Q: What does r2SCAN give for orthorhombic Co₅Fe₃ in Pmm2 (+1.6% biaxial strain parallel to (010))?
A: The mean density of states in a window of roughly ±0.2 eV centred on EF is 1.000 states/eV per atom, the spin polarisation in the vicinity of the Fermi level is -75.13 % and the maximum local spin moment is 2.710 μB.

Q: What does PBEsol give for MoP in P-6m2 (+1.6% uniaxial strain along [0001])?
A: The mean density of states in a window of roughly ±0.2 eV centred on EF is 0.374 states/eV per atom, the average vF is 6.441 10⁵ m/s, the strain-induced change in total energy is 4.520 meV per atom and the uniaxial tensile stress (negative in compression) is 6.436 GPa.

Task: estimate the r2SCAN result for WC in R3m.
Answer: mean density of states in a window of roughly ±0.2 eV centred on EF 0.400 states/eV per atom and average vF 4.649 10⁵ m/s

Task: estimate the PBE result for monoclinic selenium (Se) in C2/m (remark: doubtful: the k-mesh, or the interpolation on it, may be too coarse).
Answer: mean density of states in a window of roughly ±0.2 eV centred on EF 0.149 states/eV per atom